When tetragonal MoHf2Ge2 (space group P4/mbm) (element: Ge) is calculated with PBEsol, harmonic, the root-mean-square displacement of Ge along one axis at 298 K by PBEsol is 0.060 Å.
We ran PBEsol, harmonic on tetragonal AlReGe (space group I4mm) (element: Ge) and found that its root-mean-square displacement of Ge along one axis at 298 K by PBEsol is 0.058 Å.
When orthorhombic AlYGe (space group Cmcm) (element: Ge) is calculated with PBEsol, harmonic, the root-mean-square displacement of Ge along one axis at 298 K by PBEsol is 0.077 Å.